DFT results

Zr2Al3 (space group Fdd2) / DFT (LDA) / density of states within about 0.4 eV of the Fermi level 0.595 states/eV per atom
Ag2CdSiS2Se2 (space group Fmm2, orthorhombic) / DFT-r2SCAN / formation energy -0.50 eV/atom